DFT results

[rev-vdW-DF2] the reaction Rh(cod)(Cp)* → Rh(cyclo[CCHCHCHCH])(cod)* + H* on Rh(111) precovered with 7.6 CO per nm², 1.57 nm² cell, cod: 1,5-cyclooctadiene: d(C–H) at the transition state for the bond being cleaved = 1.66 Å, TS imaginary mode frequency with a frozen slab (absolute value) = 671 1/cm, net atomic Bader charges summed over the adsorbate in the transition state = 0.54 e, zero-point energy contribution to the forward activation barrier = -0.16 eV
[rev-vdW-DF2] reaction Ir(MeCp)(chd)* → Ir(cyclo[C(CH2)CHCHCHCH])(chd)* + H* on Ir(211) precovered with 5.5 H per nm², 1.82 nm² cell, chd: 1,3-cyclohexadiene: d(C–H) at the transition state for the bond being cleaved = 1.46 Å, TS imaginary mode frequency with a frozen slab (absolute value) = 743 1/cm, net atomic Bader charges summed over the adsorbate in the transition state = -0.22 e, zero-point energy contribution to the forward activation barrier = -0.17 eV
[rev-vdW-DF2] reaction Ni(EtCp)2* → Ni(cyclo[C(CHCH3)CHCHCHCH])(EtCp)* + H* on Ni/Si-terminated NiSi(111) precovered with 3.9 CH3 per nm², 1.54 nm² cell: d(C–H) at the transition state for the bond being cleaved = 1.61 Å, TS imaginary mode frequency with a frozen slab (absolute value) = 661 1/cm, net atomic Bader charges summed over the adsorbate in the transition state = -0.81 e, zero-point energy contribution to the forward activation barrier = -0.17 eV
[rev-vdW-DF2] reaction Ru(CH2CHCHCH2)(PhEt)* → Ru(CH2CHCHCH)(PhEt)* + H* on Ru(10-15) precovered with 5.9 O per nm², 1.69 nm² cell, PhEt: ethylbenzene (remark: the layer rearranges into a higher form than its reference, and a lower one may exist; the search may have missed a lower arrangement of the layer): d(C–H) at the transition state for the bond being cleaved = 1.46 Å, TS imaginary mode frequency with a frozen slab (absolute value) = 723 1/cm, net atomic Bader charges summed over the adsorbate in the transition state = -0.29 e, zero-point energy contribution to the forward activation barrier = -0.16 eV
[rev-vdW-DF2] reaction Cu(hfac)(cod)* → Cu(CF3C(O)CC(CF3)O)(cod)* + H* on Al-terminated θ-CuAl2(001) precovered with 13.7 H per nm², 1.83 nm² cell, cod: 1,5-cyclooctadiene, hfac: hexafluoroacetylacetonate (remark: the surface itself rearranges; the layer rearranges into a higher form than its reference, and a lower one may exist; may include a further rebuilding of the surface): d(C–H) at the transition state for the bond being cleaved = 1.89 Å, TS imaginary mode frequency with a frozen slab (absolute value) = 921 1/cm, zero-point energy contribution to the forward activation barrier = -0.22 eV
[rev-vdW-DF2] reaction C6H6* → cyclo[CCHCHCHCHCH]* + H* on Si-terminated tetragonal WSi2(112) precovered with 14.5 Si per nm², 1.24 nm² cell (remark: the search may have missed a lower arrangement of the layer): d(C–H) at the transition state for the bond being cleaved = 1.28 Å, TS imaginary mode frequency with a frozen slab (absolute value) = 87 1/cm, net atomic Bader charges summed over the adsorbate in the transition state = -0.49 e, zero-point energy contribution to the forward activation barrier = -0.14 eV
[rev-vdW-DF2] reaction Ru(C6H6)(chd)* → Ru(cyclo[CCHCHCHCHCH])(chd)* + H* on Al-terminated RuAl(100) precovered with 16.1 H per nm², 1.61 nm² cell, chd: 1,3-cyclohexadiene (remark: the barrier may be too high, as the path starts above the reactants' lowest state): d(C–H) at the transition state for the bond being cleaved = 1.26 Å, TS imaginary mode frequency with a frozen slab (absolute value) = 325 1/cm, net atomic Bader charges summed over the adsorbate in the transition state = -0.92 e, zero-point energy contribution to the forward activation barrier = -0.15 eV